DFT results

Calculations on a free-standing (101) slab of tetragonal (P42/nmc) Hf₀.₅Zr₀.₅O₂ with 5 cation layers (Miller indices referred to a 3.6 × 3.6 × 5.2 Å cell, alternating Hf and Zr planes, 3 NH₃ adsorbed per 45 Å² cell on each surface) with r2SCAN+rVV10 (remark: not checked against measurements; it may have no barrier to the lower form; some molecules are loosely bound and turn easily; sensitive to the arrangement of H; only metastable) yield an average bond distance in metal layer 1 counting from the face with the higher vacuum energy of 2.133 angstrom, an average bond distance in metal layer 2 counting from the face with the higher vacuum energy of 2.127 angstrom, an average bond distance in metal layer 3 counting from the face with the higher vacuum energy of 2.140 angstrom, an average bond distance in metal layer 4 counting from the face with the higher vacuum energy of 2.127 angstrom and an average bond distance in metal layer 5 counting from the face with the higher vacuum energy of 2.131 angstrom. With r2SCAN+rVV10, we obtain for a free-standing (111) slab of polar orthorhombic (Pca21) HfO₂ with 5 cation layers (polarization along c, HF adsorbed on both sides, 1 per side per 45 Å² surface cell) (remark: not checked against measurements) a layer-averaged bond length for cation layer 1 (layer 1 at the positive polar face) of 2.108 angstrom, a layer-averaged bond length for cation layer 2 (layer 1 at the positive polar face) of 2.123 angstrom, a layer-averaged bond length for cation layer 3 (layer 1 at the positive polar face) of 2.121 angstrom, a layer-averaged bond length for cation layer 4 (layer 1 at the positive polar face) of 2.120 angstrom and a layer-averaged bond length for cation layer 5 (layer 1 at the positive polar face) of 2.106 angstrom. With r2SCAN+rVV10, we obtain for a free-standing (101) slab of tetragonal (P42/nmc) ZrO₂ with 5 cation layers (indices referred to a 3.6 × 3.6 × 5.2 Å cell, 1 O adsorbed as peroxide per 45 Å² surface cell on each side) (remark: not checked against measurements) a mean cation–anion bond length in cation layer 1 (numbered from the surface, average of the two faces) of 2.148 angstrom, a mean cation–anion bond length in cation layer 2 (numbered from the surface, average of the two faces) of 2.165 angstrom and a mean cation–anion bond length in cation layer 3 (numbered from the surface, average of the two faces) of 2.165 angstrom.